## PtCu5 (C2/m), ε_[001] = +1%, uniaxial
DFT-LDA results
mean density of states in a window of roughly ±0.2 eV centred on E_F: 0.313 states/eV per atom

## ordered Mg0.25Cd0.25Zn0.5Te (Pm)
PBE+D3(BJ) results
calculated electronic band gap: 1.27 eV

## ordered Mg0.5Hg0.5S (R3m)
DFT (PBE) results
C13: 35.01 GPa
C33: 84.74 GPa
C44: 14.98 GPa
VRH Poisson's ratio: 0.352
longitudinal wave velocity of the polycrystalline aggregate: 3.970 km/s
speed of sound (shear waves, polycrystal): 1.897 km/s

## BiI (Fm-3m)
r2SCAN+D3(BJ) results
ρ: 7.518 g/cc
average nearest-neighbor distance: 3.335 Å
length of lattice vector a: 6.670 Å
minimum Bi–neighbor distance d_min: 3.335 Å

## tetragonal Sr3Ru2O7, -4.5% uniaxial deformation along [110], cell otherwise fixed
DFT (PBEsol) results
remark: doubtful
total magnetic moment per atom: 0.13 μB/atom

## VPt2Si3 (Pmc21)
WC results
remark: doubtful: it includes the strain energy of another functional's geometry
ΔH_f: -0.67 eV/atom

## Zn2SeTe (P3m1)
DFT (PBEsol) results
ΔH_f: -0.50 eV/atom

## YAl2Ge2 (P-3m1)
DFT-LDA results
mean density of states in a window of roughly ±0.2 eV centred on E_F: 0.301 states/eV per atom